Calculated properties

formula  system  method  remark  result
amorphous In-Zn oxide (In:Zn = 2:1)  O atom (bonded to 3 In and 1 Zn; 3.18 Å from the defect) at two interstitial H from a split H2 (charge 0; as one H on metal and a hydroxyl; the metals nearest to either H are Zn at 1.6 Å, Zn at 2.4 Å, In at 2.5 Å, Zn at 2.6 Å and In at 2.7 Å)  DFT (r2SCAN)  not checked against measurements; a learned potential made the glass; with the core hole its sign may differ  initial-state chemical shift of the O 1s binding energy from its mean in the defect-free film -0.06 eV; initial-state O 1s core-level binding energy shift relative to the same atom in the defect-free structure -0.06 eV
a free-standing (111) film of 4 cation layers cut from brookite (Pbca) TiO2  indexed on a 9.2 × 5.4 × 5.1 Å cell, with 4 HF taken up on each face per 74 Å² cell  PBEsol on r²SCAN+rVV10 geometries  not checked against measurements; these methods wrongly put other TiO2 phases below rutile  energy relative to bulk rutile (P42/mnm) and isolated HF at 0 K -148.6 meV per cation; total energy of the uncleaved crystal relative to that of bulk rutile (space group P42/mnm) -41.9 meV per cation